First-principles data

| Formula | Symmetry | Case | Theory | Remark | Heat of formation [eV/atom] |
|---|---|---|---|---|---|
| rhombohedral ordered In$_{1.5}$Al$_{0.5}$O$_{3}$ | No. 146 | - | AM05 | - | -1.89 |
| Cu3Au-type ZrIr$_{3}$ | - | - | BLYP | doubtful: it includes the strain energy of another functional's geometry | -0.77 |
| monoclinic gallium aluminum phosphide GaAl$_{5}$P$_{6}$ | No. 12 | - | DFT (r2SCAN) | doubtful: it includes the strain energy of another functional's geometry | -0.35 |
| Zr2Sn2S4TeSe3 | - | sheet | PET-OMat-S (machine-learned potential) | - | -0.82 |
| monoclinic Ti$_{3}$Co$_{2}$NiSiGe$_{2}$ | No. 6 | - | DFT-PBE | - | -0.67 |
| orthorhombic SnCSi$_{10}$ | No. 21 | - | PET-OMAD-S (machine-learned potential) | - | 0.11 |
| orthorhombic indium aluminum arsenide In$_{2}$AlAs$_{3}$ | No. 44 | - | DFT (LDA) | doubtful: it includes the strain energy of another functional's geometry | -0.30 |
| tetragonal intermetallic Ru$_{4}$RhCoAl$_{6}$ | No. 99 | - | DFT-PBE | doubtful: it includes the strain energy of another functional's geometry | -0.71 |